DFT results

crystal, system, functional, remark, result
clean GaN(10-10) with one Sc atom substituted at the nearest same-type surface site not bonded to the reaction site, "reaction NH3(g) → NH2* + H* (dissociative adsorption; NH2 goes to the Ga atom and H to the N atom) at two bonded surface atoms (bare Ga and bare N), surface supercell of 1.32 nm²", r2SCAN+rVV10, not checked against measurements, E(product) − E(separated reactants) -2.84 eV
"aminated monoclinic HfO2 (001), bearing 3.8 bridging NH2 per nm² and 3.8 bridging OH per nm²", "etch step *Hf + *NH2 + HF(g) + HF(g) → *Hf-F + HF(g) + NH3(g) (HF turning NH2 into NH3, with a second HF as the proton's relay), cell area 1.06 nm²", RPBE//r2SCAN+rVV10, "not checked against measurements; the surface is metastable, as it has a lower form", "energy change of reaction, separated reactants to products after desorption -0.81 eV; overall reaction energy at the most favorable site found, separated reactants to separated products -1.26 eV"